amorphous indium gallium zinc oxide with an atomic ratio of In:Ga:Zn = 5:1:6, In atom (with a share of the trapped electrons; neighbours O at 2.15, 2.17 and 2.18 Å; nearest metal Zn at 2.67 Å; 4.34 Å from the defect) at interstitial H (charge -1; as a hydroxyl; nearest metals In at 2.6 Å, In at 2.7 Å, In at 2.7 Å, Zn at 2.8 Å and Ga at 2.9 Å) / r²SCAN (remark: such values missed their lab check, which had only other elements; a learned potential made the glass; metals trap two of the electrons, and in HSE06 such forms are almost never as stable as charge +1; includes a lasting rearrangement of the glass) / quadrupole coupling C_Q of ¹¹⁵In 372 MHz / field-gradient asymmetry η 0.79